DFT results

Formula	Space group	Case	Theory	Remark	Result
silicon oxycarbide (amorphous, 9 at% C, 0 at% H, model formula Si$_{42}$C$_{10}$O$_{64}$)	-	one Cl2 molecule	transition-state theory on r2SCAN+rVV10	not checked against measurements; the glass is a bond-switching model; for the intact gas, which may also react with the glass; may be too low, as a cell with no path isn't counted; uncertain by an order of magnitude or more; a real film may be far more permeable; in some cells the top is approximate, as no saddle converged	log10 of the permeability in mol/(m s Pa) (dilute gas, 200 °C, median over 4 cells) -25.0; log10 of the permeability in mol/(m s Pa) (dilute gas, 400 °C, median over 4 cells) -22.3; log10 of the permeability in mol/(m s Pa) (dilute gas, 900 °C, median over 4 cells) -19.4
initially bare InP(110), after adsorbing 12.2 F per nm²	-	1.47 nm² cell	r2SCAN+rVV10	a rebuilt layer, which a real surface needn't reach	mean Bader charge before the modification (lifted surface P bonded to 6 F of the added atoms) -0.82 e; mean Bader charge after the modification (lifted surface P bonded to 6 F of the added atoms) 4.02 e
SiOC(CH3)(CHC(CH3)(O)) adsorbed on Mo(111)	-	-	optB88-vdW//rev-vdW-DF2	the same calculation in rev-vdW-DF2 missed its lab check	formation energy (against CH4(g), H2O(g), SiH4(g) and H2(g)) 1.16 eV
InP (F-43m) with S on 3.7% of the P sites (7.3×10²⁰ cm⁻³)	-	periodic array of neutral dopants, at the undoped r2SCAN+rVV10 lattice, no spin-orbit coupling	LAK on r2SCAN geometries	not checked against measurements	Fermi level above the conduction band edge (undoped host with as many electrons in rigid bands) 0.840 eV; density of states at the Fermi level (undoped host with as many electrons in rigid bands) 5.9e+21 per eV per cm³
Au	Fm-3m	free-standing 1.17 nm thick (110) film, 8 atomic layers, 300 K, current along [001]	r²SCAN	not checked against measurements	ballistic conductance per width 11.0 G₀/nm; ballistic conductance per cross-sectional area 0.728 ×10¹⁵ S/m²; ratio to the bulk's ballistic conductance per area 0.840; ratio to the bulk's conductivity (at the same constant relaxation time) 0.705
Al–I scission in adsorbed Al(N(CH$_3$)$_2$)2I yielding surface-bound Al(N(CH$_3$)$_2$)2 and I fragments on Al-terminated γ-TiAl(110)	-	-	harmonic transition-state theory on optB88-vdW//rev-vdW-DF2	the same calculation in rev-vdW-DF2 missed its lab check on barriers	log10 of the forward rate constant in s⁻¹ (200 °C) 10.0; log10 of the forward rate constant in s⁻¹ (300 °C) 10.5; log10 of the forward rate constant in s⁻¹ (400 °C) 10.8; log10 of the backward rate constant in s⁻¹ (300 °C, per site at unit coverages) 11.1; log10 of the reaction probability per collision from the gas (300 °C) 0.0
amorphous InGaZnO_x (In/Ga/Zn molar ratio 2/2/1)	-	O atom (of a hydroxyl; neighbours In at 2.24 Å (which has 5 O), In at 2.25 Å (6 O), In at 2.37 Å (6 O); H at 0.993 Å; 0.99 Å from the defect) at interstitial H (charge -1; as a hydroxyl; nearest metals In at 2.6 Å, In at 2.8 Å, In at 2.9 Å, Ga at 3.0 Å and In at 3.1 Å)	r2SCAN ΔSCF	a learned potential made the glass; the structure isn't a minimum in HSE06; metals trap two of the electrons, and in HSE06 such forms are almost never as stable as charge +1; includes a lasting rearrangement of the glass; without the cell's charged background, about 0.2 eV higher per unit of positive charge	core-level O 1s binding-energy shift (relative to its element's mean in the defect-free film) 1.09 eV
Pd$_2$B	Pnnm	(011) top surface, current in that plane and perpendicular to [100], single crystal with fully diffuse surfaces	r2SCAN + a Boltzmann size-effect model	not checked against measurements; its bulk resistivity comes from a calculation that missed its lab check	thin-film resistivity at 295 K (5 nm thick) 20.3 μΩ cm; thin-film resistivity at 295 K (10 nm thick) 16.2 μΩ cm; thin-film resistivity at 295 K (20 nm thick) 14.0 μΩ cm
bare NiSi (010) substrate (Pnma axes, b < a, c)	-	Cl atom (in Cl3Ta; bonded to Ta, and to Ni of the surface; one of 2 alike) of reacted TaCl5 (split into Cl3Ta (on Ni and Si) and 2 × Cl (on Si)), coverage 0.89 per nm²	RPBE ΔSCF on r2SCAN+rVV10 geometries	its lab check passed, but had no case like this; the thin slab distorts; the surface is metastable, as it has a lower form; other products may be lower	core-level Cl 2p3/2 binding energy (from the Fermi level, calibrated to one measured line) 199.26 eV
bare TiN(100) versus amorphous SiO2 with 4.1 OH per nm²	-	initial uptake of tricarbonyl(trimethylenemethane)ruthenium after the inhibitor trimethoxy(propyl)silane (100 Pa; a layer with a one-molecule gap in each cell wherever it stays), precursor at 10 Pa	transition-state theory on r2SCAN+rVV10 (no better than guessing on published processes)	this method missed its lab check on sticking probabilities; first steps on ideal surfaces, not a film's selectivity; one patch of a glass that a learned potential made; the reference surface relaxed to a lower form; the slab has a lower form; this approach missed its lab check on selectivity	log10 of the uptake rate on TiN(100) over that on SiO2 (150 °C) 7.6
wurtzite-type Al$_{0.75}$Sc$_{0.25}$N containing O at 6.25% of anion sites and charge-balancing cation vacancies at 2.08% of cation sites	-	(0001) film at +2% biaxial strain, one quasi-random Al35Sc12N45O3 cell	r2SCAN+rVV10	-	mean Born effective charge of Al (perpendicular to c) 2.61 e; mean Born effective charge of Al (along c) 2.75 e; mean Born effective charge of Sc (perpendicular to c) 2.98 e; mean Born effective charge of Sc (along c) 3.33 e; mean Born effective charge of N (perpendicular to c) -2.69 e; mean Born effective charge of N (along c) -2.83 e
amorphous InGaZnO_x (In/Ga/Zn molar ratio 3/1/1)	-	Ga atom (bonded to 4 O; 3.40 Å from the defect) at an O vacancy (charge 0; the missing O was bonded to 3 In and 1 Ga; nearest metals In at 2.1 Å, In at 2.1 Å, Ga at 2.2 Å, In at 2.4 Å and In at 2.6 Å)	LAK on r2SCAN geometries	such values missed their lab check; a learned potential made the glass; it may ionize in a larger cell	quadrupole coupling C_Q of ⁷¹Ga 34.7 MHz
reaction cyclo[C(CH2CH3)(O)CHCHCHCHCH]* → PhEt* + O* on Ru(0001)	-	PhEt: ethylbenzene	harmonic transition-state theory on RPBE//rev-vdW-DF2	-	log10 of the forward rate constant in s⁻¹ (200 °C) 8.4; log10 of the forward rate constant in s⁻¹ (300 °C) 9.2; log10 of the forward rate constant in s⁻¹ (400 °C) 9.8; log10 of the backward rate constant in s⁻¹ (300 °C, per site at unit coverages) -2.4
adsorbed SiClF on Co/Si-terminated CoSi(100)	-	-	rev-vdW-DF2	this method missed its lab check	formation energy (against HF(g), SiH4(g), HCl(g) and H2(g)) -2.88 eV
the gas-phase dissociative electron attachment e⁻ + iPr-amd → CH3CHNC(CH3)NCH(CH3)2⁻ + CH3	-	parent molecule: the neutral radical of the N,N'-diisopropylacetamidinato ligand	B2GP-PLYP-D3(BJ)//ωB97X-D3(BJ)	not checked against measurements	thermochemical threshold energy at 0 K 0.92 eV
the aqueous cleavage of the Si-O bond of Si(NHSiH3)(OSiH3)(OH)-OSiH3 (a cluster model of silicon oxynitride) by HF with H3O⁺	-	3 further explicit waters, etchant at 1 mol/L, its parts already together, associative path	r2SCAN-D4/SMD//B3LYP-D4	this method missed its lab check	Gibbs energy of the reactant complex relative to the separated reactants (25 °C) 18.7 kJ/mol; Gibbs energy of the first transition state relative to the separated reactants (Si-F forms and H transfer, 25 °C) 31.8 kJ/mol; Gibbs energy of the intermediate relative to the separated reactants (adduct, 25 °C) -6.0 kJ/mol; Gibbs energy of the second transition state relative to the separated reactants (Si-O breaks and H transfer, 25 °C) 41.3 kJ/mol; Gibbs energy of the product complex relative to the separated reactants (25 °C) 16.3 kJ/mol
amorphous Si$_3$N$_4$ with surface densities of 4.3 NH$_2$ and 4.3 NH per nm²	-	methanethiol adsorbed, 1.16 nm² cell	r2SCAN+rVV10	not checked against measurements; one patch of a glass that a learned potential made; the slab has a lower form	molecular adsorption energy (negative if bound) -0.61 eV
gaseous Ta(NEt2)3⁺	-	doublet, cation of: tris(diethylamido)tantalum	ωB97X-D3(BJ)	-	zero-point energy 11.467 eV
pyrrole adsorbed on bare cubic TaN(100), distorted	-	coverage 0.65 per nm², intact	r2SCAN+rVV10 in VASP	this method missed its lab check; the thin slab distorts; the surface is metastable, as it has a lower form	adsorption energy (negative if bound) -2.04 eV
NbAl$_3$	I4/mmm	Ti$_\text{Al}$, the 2b Al site, D022 structure	r²SCAN	not checked against measurements	formation energy relative to that of Ti's most stable site (extreme Al-rich limit, where a native defect costs no energy) 3.33 eV; formation energy relative to that of Ti's most stable site (extreme Nb-rich limit, where a native defect costs no energy) 0.00 eV; formation energy relative to that of Ti's most stable site (chemical potentials midway between their two extremes) 1.14 eV
monoclinic HfO$_2$	-	B$_\text{i}$, net spin 1 μB at charge -2 and 0 μB at charge -3, in a metastable form at charge -3	HISS	one charge is never the lowest (negative U); such values missed their lab check	relaxation energy (charge -2, from the geometry of charge -3) 1.10 eV; Huang Rhys factor (charge -2, from the geometry of charge -3) 32; effective phonon energy (charge -2, along the -2/-3 configuration coordinate) 28 meV; relaxation energy (charge -3, from the geometry of charge -2) 1.07 eV; Huang Rhys factor (charge -3, from the geometry of charge -2) 31; effective phonon energy (charge -3, along the -2/-3 configuration coordinate) 28 meV
cyclo[CCHCHCHCH]/δ-Ni$_2$Si(100), Ni-terminated (axes b < a < c)	-	-	rev-vdW-DF2	-	net Bader charge on the adsorbate -0.43 e; work function change on adsorption (one adsorbate per 1.05 nm²) -0.53 eV; highest harmonic wavenumber of the adsorbate 3142 cm-1
the reaction CH3C(C)O* → CH3CO* + C* on Ni(111)	-	-	optB88-vdW//rev-vdW-DF2	not checked against measurements	reaction energy (each species adsorbed separately) 0.51 eV
C54 TiSi2(001) / 7 atomic planes of N-terminated rock-salt TiN(111) / hcp Ru(0001) junction	-	listed from the bottom up, matched at 3:7:9 surface cells, strained by up to 2.7%, each crystal's close-packed rows turned from the last one's by 18° then 19°, with a the shortest axis and c the longest	LAK + Landauer transport	the same calculation in r2SCAN missed its lab check on sharp joins of pure metals; an idealized interface	specific resistance 3.33 fΩ m²; mean electron reflection probability (incident from the lower TiSi2) 59.5 %; mean electron reflection probability (incident from the upper Ru) 87.1 %; Landauer conductance per area 0.2204 ×10¹⁵ S/m²